DFT results

Calculations on RuFe2ZnC (#123) (+2.4% uniaxial strain along [001]) with DFT (PBEsol) yield a volume per atom of 11 Å3/atom.